First-principles data

Crystal  Symmetry  Case  Method  Remark  Result
CaNiGa3  Pm-3m  -  r²SCAN  -  net spin moment 0.0 μB per atom
InGa₄N₅  I4̄m2  -  r²SCAN  -  atomic volume 12 Å^3/atom
NbFeRuAl(113) surface  P4/nmm  nonmagnetic calculation  r²SCAN  -  specific surface energy 3.1 J/m²
ScTi₂N₂  P3̄m1  -  r2SCAN+D4  -  computed band gap 0.0 eV
Lu₂Sc₂C₃(321) surface  I2₁3  -  r²SCAN  may be polar  specific surface energy 1.8 J/m²
Ba₂BiO  Fd3̄m  -  r2SCAN+rVV10  -  computed band gap 0.0 eV
Nb₈MoC₉  I4/mmm  -  r²SCAN  -  computed band gap 0.0 eV
ScMoN₂  P6₃/mmc  -  r2SCAN, from the Fermi surface  -  mean plasma frequency 4.23 eV
MgCo2O4  Cmcm  -  r²SCAN  -  net spin moment 0.0 μB per atom
AgInSnSe₄  I4̄  bands: hse06, direction: fastest, kelvin: 300, field: 100, length: 50, deformation: 0.65  ensemble Monte Carlo (on r2SCAN's valleys corrected by HSE06, with an input set by hand)  with an input chosen by hand  average electron transit velocity for the first 50 nm traveled in a 100 kV/cm field 2.85 10⁷ cm/s; electron drift mobility in the field direction from Monte Carlo simulation 760 cm²/(V s)
Ba2Cu2O5  Pna21  -  Boltzmann equation in r2SCAN+U  -  κC/(κP + κC) at room temperature (r2SCAN+U phonon BTE) 12.72 %; lattice thermal conductivity anisotropy κ_max/κ_min at room temperature (r2SCAN+U) 1.2; r2SCAN+U phonon thermal conductivity at room temperature in the direction of poorest heat conduction 2.10 W/m·K; mean phonon Γ/ω (r2SCAN+U, 300 K) 2.2 %; average lattice thermal conductivity at room temperature from the Boltzmann transport equation with r2SCAN+U 2.32 W/m·K
PdPt₂Al₆  P3̄m1  -  r²SCAN  -  mass density 7.09 g/cc; decomposition energy (negative if stable) 16 meV per atom; cohesive energy per atom 4.97 eV/atom; D(EF) 0.37 per eV per atom
ThMgNi₄  F4̄3m  -  r²SCAN  -  net spin moment 0.0 μB per atom
TaCoSi  F4̄3m  temperature: 300, mass of: Co, mass: 28.0  Boltzmann equation in r2SCAN, with Co's mass set to 28  -  coherence fraction κC/(κP + κC) at room temperature from r2SCAN BTE calculations with one element's mass modified 0.07 %; relative weight of four-phonon processes in the scattering of heat-conducting phonons at room temperature after changing the mass of one atomic species (r2SCAN Boltzmann transport) 6.8 %; mean free path above which phonons carry half of the heat at room temperature (Boltzmann transport equation, r²SCAN, altered mass for one element) 191.8 nm; lattice thermal conductivity along the a axis at room temperature from the Boltzmann transport equation in r2SCAN with the atomic mass of one element changed 63.25 W/m·K; r2SCAN lattice thermal conductivity κ_lat in the b direction at room temperature from the Boltzmann transport equation with one element's mass altered 63.25 W/m·K; κph ∥ c (300 K, phonon BTE, DFT-r2SCAN, modified mass for one element) 63.25 W/m·K
Y₃Co₂B₂N₃  I4/mmm  -  r²SCAN  -  mass density 6.25 g/cc; decomposition energy (negative if stable) -3 meV per atom; cohesive energy per atom 6.16 eV/atom; D(EF) 0.21 per eV per atom
Ti₆SnTe  Pm3̄  -  r2SCAN+rVV10  -  computed band gap 0.0 eV